First-principles data

PBEsol+SOC run on YHfN2 (space group R-3m) finished: density of states within about 0.2 eV of the Fermi level = 0.217 states/eV per atom